At the HISS + transition-state theory with a kT/h prefactor level, a regular near-interface Si-N bond for nitrided SiO2 on polar-face 4H-SiC (0.3 Å into the amorphous SiO2 from interface 1, the Si face, (0001), of 4H-SiC against nitrided SiO2, total charge 0, reaction: Si-N + NH3 → Si-NH2 + H-N) (remark: one path at one site in one model; more than one step, with one saddle converged; not checked against measurements) shows a log10 of the zero-point-corrected forward rate per second (at 125 °C) of -29.2, a log10 of the zero-point-corrected forward rate per second (at 400 °C) of -11.8, a log10 of the zero-point-corrected reverse rate per second (at 125 °C) of 1.3 and a log10 of the zero-point-corrected reverse rate per second (at 400 °C) of 6.3.